First-principles data

Q: What does r2SCAN give for a Si dangling bond (backed by three O) near the interface of SiO2 on the polar faces of 4H-SiC (4.6 Å into the amorphous SiO2 from interface 1, the Si face, (0001), of 4H-SiC against SiO2, total charge 0, reaction: Si-Cl + H2O → Si-OH + HCl) (remark: one path at one site in one model; an end point may not be fully relaxed; the path dips below its end; the products have a lower arrangement; not checked against measurements)?
A: The energy of the final state relative to the neutral passivated site alone and H2O in the gas is -0.18 eV.

Task: estimate the HISS result for a Si dangling bond (backed by one Ge, one O and one Si) near the interface of HfO₂/SiO₂ on Si₀.₇₅Ge₀.₂₅(001) strained to Si (0.6 Å into the Si0.75Ge0.25 from interface 1, the upper (001) face of Si0.75Ge0.25 against SiO2, total charge 0, reaction: Si-F + H2O → Si-OH + HF) (remark: one path at one site in one model; not checked against measurements).
Answer: energy of the final state relative to the neutral passivated site alone and H2O in the gas 0.37 eV

Task: estimate the r2SCAN+rVV10 result for a trivalent silicon center bonded to one Si and two O atoms near the interface in SiO₂-covered Si₀.₇₅Ge₀.₂₅(110) strained to match Si (1.4 Å into the amorphous SiO2 from interface 1, total charge 0, reaction: Si-H + H2O → Si-OH + H2) (remark: one path at one site in one model; the products have a lower arrangement; not checked against measurements).
Answer: energy of the final state relative to the neutral passivated site alone and H2O in the gas -0.69 eV